DFT results

| Compound | Space group | System | Functional | Remark | Voronoi spin population of the atom [electrons] | Atomic s spin population ρ_s (PAW sphere) [electrons] | p-orbital spin population in the atom's PAW sphere [electrons] | N_d↑ − N_d↓ in the atom's PAW sphere [electrons] |
|---|---|---|---|---|---|---|---|---|
| HfO2 | Pca2_1 | La substituting for Hf adjacent to an O-site vacancy, charge 0, spin 1/2, on the O site with 3 Hf at a mean 2.10 Å, about C1 symmetry, nucleus: Hf with 6 O at 2.04 to 2.20 Å, with the most spin | HSE06 | the electron may be partly the host's own | 0.265 | 0.005 | 0.007 | 0.118 |